{"formula": "a-InGaZnO4 (low density, 5.24 g/cc)", "case": "O atom (bonded to 1 In, 1 Ga and 1 Zn at 1.80 to 2.17 Å) (the higher in coupling of 2 such), defect-free, melt-quenched sample 6", "xc": "LAK on r²SCAN geometries", "remark": "such values missed their lab check; a learned potential made the glass", "¹⁷O quadrupole coupling C_Q (eQV_zz/h) [MHz]": 5.02}